{"formula": "Au_ads on free-standing monolayer puckered SnSe", "xc": "HSE06 hybrid DFT", "remark": "not checked against measurements", "binding energy of the free neutral atom to the sheet (positive if bound) [eV]": 1.30}
{"formula": "B20 PtAl", "sg": "P213", "case": "averaged over orientations, single crystal with fully diffuse surfaces", "xc": "PBEsol + a Boltzmann size-effect model", "remark": "not checked against measurements; its bulk resistivity comes from a calculation that missed its lab check; leaves out conduction by topological surface states", "resistivity of a 5 nm wide square wire at 295 K [μΩ cm]": 97.4, "resistivity of a 10 nm wide square wire at 295 K [μΩ cm]": 60.9, "resistivity of a 20 nm wide square wire at 295 K [μΩ cm]": 42.1, "resistivity of a 50 nm wide square wire at 295 K [μΩ cm]": 30.6}
{"formula": "polar orthorhombic (Pca21) ZrO2 with N on 3.12% of the anion sites and compensating vacancies on 1.56% of the O sites", "case": "stress-free, Zr32O61N2 cell, uniform polarization reversal through the tetragonal structure", "xc": "r2SCAN+rVV10", "remark": "not checked against measurements", "ΔEsw (switching barrier) [meV per formula unit]": 32.2, "E_reversed − E_initial (dopants fixed in place) [meV per formula unit]": 12.2, "c-axis spontaneous polarization, half the polarization change on switching [μC/cm²]": 49.0}
{"formula": "wurtzite gallium(III) nitride", "sg": "#186", "case": "tungsten in an interstitial position, charge +3, spin 1/2, about Cs symmetry, nucleus: Ga with 4 N at 1.86 to 2.12 Å and 1 Ga at 2.48 Å, 3.29 Å from the atom with the most spin, mean of 2 alike", "xc": "DD-PBE0 on HSE06 geometries", "CQ(⁶⁹Ga) [MHz]": -40.3, "site spin magnetisation (Voronoi-cell integration) [electrons]": 0.008}
{"formula": "adsorbed CH3N(CH)CH3 on Co(0001)", "xc": "rev-vdW-DF2", "Bader net charge Q_ads [e]": -0.34, "adsorption-induced work function change at a coverage of one adsorbate per 0.85 nm² [eV]": -1.27, "largest harmonic frequency of the adsorbed species [1/cm]": 3025}
{"formula": "cubic germanium", "sg": "#227", "case": "substitutional Sb on the Ge site at the 30° Shockley partial dislocation, Burgers vector 1/6⟨112⟩, line along ⟨110⟩, glide plane (111), core structure: glide set, with its core atoms paired along the line, one defect per 16.1 Å of line", "xc": "r2SCAN meta-GGA", "remark": "this method missed its lab check in Si", "defect–dislocation interaction energy at defect charge q = +1, with attraction counted as positive [eV]": 0.19}
{"formula": "gas-phase dissociative ionization e⁻ + IrCp(NCMe) → IrCp⁺ + MeCN + 2 e⁻", "case": "NCMe: acetonitrile", "xc": "PBE0-D3(BJ)//ωB97X-D3(BJ)", "remark": "not checked against measurements", "thermochemical threshold at 0 K [eV]": 8.35}
{"formula": "CH2N/t-WSi2(112) (Si-terminated)", "xc": "rev-vdW-DF2", "Bader net charge Q_ads [e]": -1.97, "adsorption-induced work function change at a coverage of one adsorbate per 1.24 nm² [eV]": -0.26, "largest harmonic frequency of the adsorbed species [1/cm]": 2980}